Calculated properties

crystal; case; theory; remark; result
uncovered (111) face of CoSi₂ with a terminal silicon–cobalt–silicon trilayer; "surface Co atom (bonded to H and 7 Si, and to B of the adsorbate; 0.4 Å below the adsorbate-free surface's top heavy atom) beside reacted B2H6 (split into B2H5 (on Co and Si) and H (on Co)), adsorbed at a surface density of 0.91 × 10¹⁴ per cm²"; r²SCAN ΔSCF on r²SCAN+rVV10 geometries; "its lab check passed, but had no case like this; other products may be lower"; "binding energy offset of the cobalt 2p3/2 photoemission peak from the substrate's own peak 0.02 eV; initial-state term of ΔE_B(Co 2p3/2) relative to the substrate line 0.20 eV; relaxation contribution to the Co 2p3/2 chemical shift with respect to the substrate peak -0.18 eV"
clean (0001) surface of cobalt; "surface Co atom (bonded to 9 Co, and to S of the adsorbate; 0.1 Å above the adsorbate-free surface's top heavy atom; one of 2 alike) beside intact adsorbed MeSH, adsorbed at a surface density of 1.19 × 10¹⁴ per cm²"; RPBE ΔSCF on r²SCAN+rVV10 geometries; "its lab check passed, but had no case like this; at best metastable, as a reacted form is lower; about the mean of a spin-split line"; binding energy offset of the cobalt 2p3/2 photoemission peak from the substrate's own peak -0.10 eV